{"formula": "α-cristobalite SiO₂(101) surface with 4.9 single silanol groups per nm²", "case": "band of the O-H stretch of hydrogen-bonded OH bonded to Si (one mode per cell) at the reacting site after the step O-Ru(C5H5)* + H2O + H2O → O-Ru(OH)* + CpH + H2O (earlier: RuCp2 binds at O-H and loses Cp as CpH), supercell cross-section 1.6 nm²", "xc": "r2SCAN+rVV10", "remark": "such values missed their lab check in r2SCAN+rVV10; the product may have lower forms; rough for a hydrogen-bonded group", "ν_anh (Morse estimate) [cm-1]": 3037}
{"formula": "Ni", "sg": "Fm3̄m", "case": "[011] step on the (100) surface, no reconstruction, monolayer-high, from the (11 1̄ 1) vicinal surface with 13.5 Å wide terraces", "xc": "LDA on rescaled PBEsol geometries", "remark": "such dipoles came out smaller than the few measured ones", "electric dipole moment of one repeat length of step (positive for work function change ΔΦ < 0) [D]": 0.073}
{"formula": "gaseous MoH(OOSi(OSiH3)3)Cp2", "xc": "ωB97X-D3(BJ)", "total dipole moment [D]": 5.23}
{"formula": "hydroxylated monoclinic HfO2(001), with 7.6 bridging OH per nm²", "case": "C atom (bonded to H, 2 C and Hf, and to Hf of the surface) of intact adsorbed HfCp(NMe2)3, coverage 0.95 per nm²", "xc": "PBEsol ΔSCF on r2SCAN+rVV10 geometries", "remark": "not checked against measurements; partly dissociated, with a bond stretched by over 18%; at best metastable, as a reacted form is lower", "shift in carbon 1s binding energy from that of carbon bonded to H, 2 C and Hf in gaseous cyclopentadienyltris(dimethylamido)hafnium [eV]": -1.21}
{"formula": "gas-phase oxidative addition Rh(hfac)(CO)2 + N2H4 → Rh(hfac)(NH2)2(CO)2", "case": "hfac: hexafluoroacetylacetonate", "xc": "ωB97X-D3(BJ)", "remark": "a species has a lower, rearranged form", "Hirshfeld charge of the rhodium atom in the product [e]": 0.50}
{"formula": "polar orthorhombic (Pca21) Hf₀.₇₅Zr₀.₂₅O₂ with Sc on 12.5% of the cation sites and compensating vacancies on 3.12% of the O sites", "case": "stress-free cell, one SQS of composition Hf₂₁Zr₇Sc₄O₆₂, uniform +P to -P reversal, polar ↔ spacer layers", "xc": "LDA", "remark": "the same calculation in r2SCAN+rVV10 missed its lab check; real films switch at far lower fields", "E_c,int from the path's maximum slope, forward direction [MV/cm]": 9.9, "intrinsic E_c from the steepest slope of the path (backward) [MV/cm]": 3.9}
{"formula": "anatase TiO₂", "case": "missing Ti atom, total magnetic moment 1 μB for q = -1 and 0 μB for q = -2, metastable configuration at q = -1", "xc": "r2SCAN", "remark": "one charge is never the lowest (negative U)", "configuration coordinate displacement ΔQ for the -1/-2 transition [amu^½ Å]": 4.20, "largest shift in atomic position between the relaxed -1 and -2 charge states [angstrom]": 0.57}
{"formula": "the reaction Rh(EtCp)(cod)* → Rh(EtCp)* + cod* on Rh(111) precovered with 5.7 CO per nm²", "case": "1.57 nm² cell, cod: 1,5-cyclooctadiene", "xc": "RPBE//rev-vdW-DF2", "remark": "the barrier may be too high, as the path starts above the reactants' lowest state; DFT didn't follow the whole path; the clean surface's value is doubtful", "ΔE_TS relative to the clean surface (gas-phase reference for both) [eV]": 0.24}
{"formula": "Ge(100)(2×1) with two H atoms per dimer (one on each Ge)", "case": "etch step (*Ge)2(*GeH)Ge(CH3) + HF(g) → (*Ge)2GeF(CH3) + *GeH2 (HF breaking the Ge-Ge dimer bond), supercell cross-section 1.28 nm²", "xc": "HSE06-D3(BJ)//r2SCAN+rVV10", "remark": "r2SCAN+rVV10 missed its lab check on barriers", "ΔE‡ relative to the adsorbed reactants [eV]": 1.48, "relative TS energy (separated reactants = 0) [eV]": 1.31, "E_a,rev [eV]": 1.56}
{"formula": "Hf1 O4 Zr1", "sg": "Pc", "case": "Sc–La complex (Sc_Hf–La_Zr), polar orthorhombic phase, alternating Hf/Zr (001) layers, charge state -1, S = 1/2, approximately C1 symmetry", "xc": "HSE06", "remark": "this charge is never the stable one", "total spin population on the Hf atoms [electrons]": 0.01, "total spin population on the La atoms [electrons]": 0.03, "total spin population on the O atoms [electrons]": 0.99, "total spin population on the Sc atoms [electrons]": -0.01, "total spin population on the Zr atoms [electrons]": -0.02}
{"formula": "Ni(CH2CHCH2)Cp adsorbed on Al/Ni-terminated NiAl(110) precovered with 12.8 Al per nm²", "case": "cell cross-section 0.94 nm^2", "xc": "RPBE//rev-vdW-DF2", "remark": "the same calculation in rev-vdW-DF2 missed its lab check on clean surfaces", "formation energy relative to gaseous Ni(CH2CHCH2)Cp [eV]": -0.61}
{"formula": "Ga1 N1", "case": "Sc–Li complex (Sc_Ga–Li_Ga), total magnetic moment 2 μB for q = 0 and 1 μB for q = -1", "xc": "HISS", "remark": "the spin is unsure; such barriers missed their lab check, and real ones can be far lower", "electron capture barrier from Marcus theory (initial charge state 0) [eV]": 1.52, "hole capture barrier from Marcus theory (initial charge state -1) [eV]": 0.01}